Cr₃Zn₃O₈ (R-3m, #166) (ferromagnetic alignment) was studied in GGA-PBEsol, where its maximum site-projected spin moment equals 2.552 μB, its electronic density of states near the Fermi level (within about 0.4 eV) equals 0.478 states/eV per atom and its electron spin polarization in an energy window around EF equals 100 %.